DFT results

Compound & Symmetry & Case & Method & Calculated Eg [eV] \\
\hline
Heusler AlFe₂V & - & - & r2SCAN & 0.19 \\
monoclinic Cl₄HgPb₂ & C2/m & lattice fixed to that of HgPb₂Br₄ & r2SCAN & 2.55 \\